DFT results

- 4H-carborundum [P6$_{3}$mc], As-vacancy pair (As$_{Si}$–V$_{Si}$), 4H polytype, charge -1, spin 1, on the quasi-cubic site of Si and the quasi-cubic site of Si, about C1 symmetry, nucleus: C with 3 Si at 1.80 to 1.81 Å, 3.34 Å from the atom with the most spin: PBEsol on HSE06 geometries isotropic ¹³C hyperfine coupling a 35.9 MHz, axial ¹³C hyperfine coupling b (A∥ = a + 2b) 10.7 MHz, net spin on the atom (in its Voronoi cell) 0.256 electrons